- Al2Zn2Pt7Pd5 [I-42m]: DFT-PBE (remark: doubtful: it includes the strain energy of another functional's geometry) energy relative to the composition-weighted average of Pt6ZnAl and Pd6ZnAl in their P4/mmm forms -4.466 meV per atom